At the HSE12 level, Mg₂O₃Ta (space group P3̄m1) (remark: doubtful: a missing or small moment may come from starting with too little spin, or none) shows a computed band gap of 0.0 eV.
According to hybrid DFT (HSE06), Ag₄BC (space group P4/mmm) has a computed band gap of 0.0 eV.
According to DD-PBE0, HfK₂PbTe₄ (space group P2/m) (external pressure of 0.5 GPa) has a computed band gap of 0.9 eV.
At the DFT (r2SCAN) level, NTaTi₃ (space group Pm3̄m) (using the Hf₃TaN cell parameters) shows a computed band gap of 0.0 eV.
At the B1WC level, Ga2AsSb (space group P-4m2) (+0.75% biaxial strain in the (001) plane) shows a computed band gap of 0.7 eV. Experimentally, unstrained GaAs0.5Sb0.5 (alloy, F-43m) has a band gap of 0.81 eV.
According to hybrid DFT (HSE06), Ca₂CuNi (space group Amm2) has a computed band gap of 0.0 eV.
According to DFT (PBEsol), HfZr2SiO8 (space group P-42m) has a computed band gap of 3.8 eV.
According to DD-RSH-CAM, Cd₂HgTe₄Zn (space group P3m1) has a computed band gap of 1.2 eV.
According to DFT-LDA, NiAs-type MgTe (+1% equibiaxial strain in (0001)) has a computed band gap of 0.6 eV. As measured, unstrained MgTe (phase not stated) has a band gap of 3.6 eV.
At the LDA (VWN) level, AgCaNiSi₂ (space group F222) shows a computed band gap of 0.0 eV.
According to BLYP, GaGeNi₅ (space group P4/mmm) has a computed band gap of 0.0 eV.
According to HSEsol, CaSeTe₃Zn₃ (space group R3m) (+0.8% equibiaxial strain in (0001)) has a computed band gap of 2.1 eV.
According to hybrid DFT (HSE06), CoSi₂WZr (space group I4̄m2) (-3% equibiaxial strain in (110)) has a computed band gap of 0.0 eV.
According to PBE0-1/3, Rb2KIrBr6 (space group Fm-3m) has a computed band gap of 4.6 eV.
At the B3PW91 level, Cl₄CsKPd (space group Pmmm) (+3% equibiaxial strain in (001), other strain components zero) shows a computed band gap of 3.6 eV.
At the hybrid DFT (HSE06) level, Lu₅O₁₂TlW (space group P1) shows a computed band gap of 4.0 eV.